DFT results

- Sn₇Co₁₆Fe₇LiP [F4̄3m]: r2SCAN, Reuss's bound at 300 K B_R (300 K, r2SCAN) 168.3 GPa
- CrAl₃Ac₄O₁₂ [Im3̄m]: r2SCAN, Reuss's bound at 300 K B_R (300 K, r2SCAN) 192.1 GPa
- BaSrAlTaO6 [F-43m]: r2SCAN, Reuss's bound at 300 K B_R (300 K, r2SCAN) 175.3 GPa
- MgZnAlO₅B [Pbam]: r2SCAN, Reuss's bound at 300 K B_R (300 K, r2SCAN) 175.2 GPa
- Au₃W₈Ti₄ [I4/mmm]: r2SCAN, Reuss's bound at 300 K B_R (300 K, r2SCAN) 216.4 GPa
- OsRuLaSi₂ [I4̄m2]: r2SCAN, Reuss's bound at 300 K B_R (300 K, r2SCAN) 121.0 GPa
- Ti₂GeSi₃ [Pmma]: r2SCAN, Reuss's bound at 300 K B_R (300 K, r2SCAN) 119.3 GPa
- GdAsO₄ [I4₁/amd]: r2SCAN, Reuss's bound at 300 K B_R (300 K, r2SCAN) 127.6 GPa